Task: estimate the ωB97M-V/SMD//B3LYP-D4 result for Si–C bond cleavage in the low-k organosilicate cluster model Si(OSiH$_3$)(OH)$_2$–CH$_3$ by two HF molecules in aqueous solution (3 further explicit waters, etchant at 1 mol/L, its parts already together, a second alternative to the lowest path found, dissociative path) (remark: this method missed its lab check; rough, as a constrained structure stands in for a saddle).
Answer: Gibbs free energy barrier at 25 °C (largest rise from the reactants or any preceding minimum) 175.1 kJ/mol

Task: estimate the ωB97M-V/SMD//B3LYP-D4 result for Si nitride Si-N bond cleavage by HF$_2$⁻ (Si(OH)$_3$-NHSiH$_3$ cluster, aqueous phase) (2 further explicit waters, etchant at 1 mol/L, an alternative to the lowest path found, associative path) (remark: this method missed its lab check; ωB97M-V's Si-N barriers are far below those from measured etch rates).
Answer: Gibbs free energy barrier at 25 °C (largest rise from the reactants or any preceding minimum) 57.5 kJ/mol